DFT results

Compound & Case & Theory & Remark & 0 K thermochemical threshold energy [eV] \\
\hline
the gas-phase ion-pair formation e⁻ + CrO2(OH) → CrO(OH)⁺ + O⁻ + e⁻ & - & r²SCAN-D4//ωB97X-D3(BJ) & not checked against measurements; the double hybrid and the other functionals disagree & 12.50 \\
the gas-phase dissociative ionization e⁻ + ZrCl3(NSi2H6) → ZrCl3 + NSi2H6⁺ (rearranged) + 2 e⁻ & - & r²SCAN-D4//ωB97X-D3(BJ) & not checked against measurements & 10.46 \\
the gas-phase dissociative electron attachment e⁻ + FeF → Fe + F⁻ & - & ωB97M-V//ωB97X-D3(BJ) & not checked against measurements; a ground state's spin is unsure & 1.16 \\
gas-phase reaction e + CHClBr → CClBr + H⁺ + 2e & - & PBE0-D3(BJ)//ωB97X-D3(BJ) & not checked against measurements & 17.44 \\
gas-phase dissociative ionization e⁻ + BH3(NCMe) → BH3⁺ + MeCN + 2 e⁻ & NCMe: acetonitrile & B2GP-PLYP-D3(BJ)//ωB97X-D3(BJ) & not checked against measurements & 12.66 \\
the gas-phase ion-pair formation e⁻ + MoF4Cl2 → MoF3Cl2⁺ + F⁻ + e⁻ & - & B2GP-PLYP-D3(BJ)//ωB97X-D3(BJ) & not checked against measurements & 9.34 \\
ion-pair production in the gas phase (e + [ZnF$_{2}$]2 → ZnF$_{2}$⁺ + ZnF$_{2}$⁻ + e) & - & r²SCAN-D4//ωB97X-D3(BJ) & not checked against measurements & 13.11 \\
gas-phase dissociative ionization e⁻ + Ga(iPr) → Ga + iPr⁺ + 2 e⁻ & - & ωB97M-V//ωB97X-D3(BJ) & not checked against measurements & 9.45 \\